Calculated properties

## Si: silicon with 1 As and 1 B added, and 1 Si removed, in charge state +1, structure a62224
PBEsol results
E_rel (start = 0): -0.19 eV